DFT results

ordered Ta₀.₂Nb₀.₈N (R3̄m, No. 166), at 6 GPa
functional: GGA-PBEsol
N(E) within ~0.2 eV of EF: 0.448 states/eV per atom

Cu2RhBr6 (R-3), on the lattice of Cu2RhCl6
functional: GGA-PBEsol
N(E) within ~0.2 eV of EF: 0.674 states/eV per atom
spin polarization near EF: -97.37 %
largest local magnetic moment (spin contribution): 0.267 Bohr magnetons

Mg₂Pt₄B (Cmmm, No. 65), -3% biaxial strain parallel to (001), zero out-of-plane strain
functional: r2SCAN+SOC
N(E) within ~0.2 eV of EF: 0.274 states/eV per atom

Ti₂Al₇ (Fmmm, No. 69)
functional: r²SCAN
N(E) within ~0.2 eV of EF: 0.469 states/eV per atom

LaSn (Cmcm, No. 63)
functional: r2SCAN+SOC
N(E) within ~0.2 eV of EF: 0.744 states/eV per atom
⟨vF⟩: 3.476 10⁵ m/s

Ba₂Mo₂CO₅ (P4/mmm, No. 123)
functional: DFT-LDA
N(E) within ~0.2 eV of EF: 0.294 states/eV per atom

B2 RhTi (Pm-3m)
functional: DFT-LDA
N(E) within ~0.2 eV of EF: 1.395 states/eV per atom
⟨vF⟩: 3.517 10⁵ m/s

WSb₄ (C2/c, No. 15)
functional: r2SCAN+rVV10
N(E) within ~0.2 eV of EF: 0.310 states/eV per atom

Sr₅Ag (P4/mmm, No. 123), ε_biax = +1% in the (100) plane
functional: HISS
N(E) within ~0.2 eV of EF: 0.989 states/eV per atom
total energy per atom referenced to zero strain: 1.019 meV per atom
mean in-plane stress σ∥ (positive = tensile): 0.309 GPa

Pd₅Li₂Sb (I4/mmm, No. 139), constrained to the Pd₅Cu₂Sb lattice
functional: HSE
N(E) within ~0.2 eV of EF: 0.287 states/eV per atom

LaNi4Ga2Al (R-3m)
functional: GGA-PBEsol
N(E) within ~0.2 eV of EF: 0.627 states/eV per atom

LuCu₄ (I4/m, No. 87)
functional: BEEF-vdW
N(E) within ~0.2 eV of EF: 0.358 states/eV per atom

Ir₅Ni₃ (I4̄m2, No. 119), ε_biax = -1.6% in the (001) plane
functional: GGA-PBEsol
N(E) within ~0.2 eV of EF: 1.507 states/eV per atom
total energy per atom referenced to zero strain: 9.828 meV per atom
mean in-plane stress σ∥ (positive = tensile): -8.120 GPa

Ag₇In (Fmmm, No. 69), constrained to the Ag₇Al lattice
functional: rev-vdW-DF2
N(E) within ~0.2 eV of EF: 0.274 states/eV per atom

RbCuCoTe2 (I-4m2)
functional: TPSS
N(E) within ~0.2 eV of EF: 0.498 states/eV per atom
spin polarization near EF: -24.76 %
largest local magnetic moment (spin contribution): 2.022 Bohr magnetons

CdSnS (P2₁/m, No. 11)
functional: r²SCAN
N(E) within ~0.2 eV of EF: 0.251 states/eV per atom

VCoGe₂ (P4/nmm, No. 129), ε_biax = -0.5% in the (001) plane
functional: r²SCAN
N(E) within ~0.2 eV of EF: 0.693 states/eV per atom
total energy per atom referenced to zero strain: 0.656 meV per atom
mean in-plane stress σ∥ (positive = tensile): -1.639 GPa

ZrCo₂Sb₂ (P3̄m1, No. 164), at 6 GPa
functional: GGA-PBEsol
N(E) within ~0.2 eV of EF: 0.737 states/eV per atom

TaCrW₂C₃ (R3m, No. 160), at 9 GPa
functional: MGGAC
N(E) within ~0.2 eV of EF: 0.497 states/eV per atom

MnFe₃ (Pmma, No. 51), uniaxial strain ∥ [100]: +3%
functional: HSE
N(E) within ~0.2 eV of EF: 0.368 states/eV per atom
spin polarization near EF: -47.36 %
largest local magnetic moment (spin contribution): 3.587 Bohr magnetons

Cu₂Se (P3̄m1, No. 164)
functional: r2SCAN+rVV10
N(E) within ~0.2 eV of EF: 0.416 states/eV per atom

ZnZr₄In₅ (P4/mmm, No. 123)
functional: r2SCAN+SOC
N(E) within ~0.2 eV of EF: 0.565 states/eV per atom

Co2NiIn2 (R3m)
functional: HSE
N(E) within ~0.2 eV of EF: 0.305 states/eV per atom
spin polarization near EF: -29.85 %
largest local magnetic moment (spin contribution): 1.974 Bohr magnetons

Hf₂TaS₅Te (P3m1, No. 156), +1.6% biaxial strain parallel to (0001), zero out-of-plane strain
functional: rVV10
N(E) within ~0.2 eV of EF: 0.415 states/eV per atom
mean in-plane stress σ∥ (positive = tensile): 2.284 GPa